Computed values

| Formula | Symmetry | System | Method | Solution energy of Sc relative to its pure element [eV] | Solution enthalpy ΔH_sol of Sc at the solid solubility limit [eV] | Relaxation volume of the Sc solute [Å³] |
|---|---|---|---|---|---|---|
| HfTiC2 | R-3m | dilute Sc solute | r2SCAN meta-GGA | -1.13 | 0.06 | -0.3 |
| beta-ZrSi | Cmcm | dilute Sc solute | r2SCAN meta-GGA | -1.74 | -0.01 | 0.3 |
| MnFe6Co5 | Cmmm | dilute Sc solute | r2SCAN meta-GGA | 0.33 | 0.81 | 7.3 |
| Hf2CoSi2 | No. 12 | isolated Sc solute atom | r2SCAN meta-GGA | -1.38 | -0.07 | 0.9 |
| Zr4GaC3 | P63/mmc | dilute Sc solute | r2SCAN meta-GGA | -0.74 | 0.21 | 1.6 |